Computed values

crystal	case	theory	remark	¹⁷O quadrupolar coupling constant C_Q [MHz]	η (EFG)
low-density a-InGaZnO$_4$ (ρ = 5.24 g/cm³)	O atom (bonded to 1 In and 3 Zn; 3.42 Å from the defect) at an O vacancy holding one H (charge +1; as H on metal; the missing O was bonded to 2 Ga and 1 Zn; nearest metals Ga at 1.7 Å, Zn at 1.8 Å, Ga at 2.8 Å, Zn at 3.4 Å and Ga at 3.7 Å)	r2SCAN	such values missed their lab check; a learned potential made the glass; the structure isn't a minimum in HSE06; includes a lasting rearrangement of the glass	1.57	0.76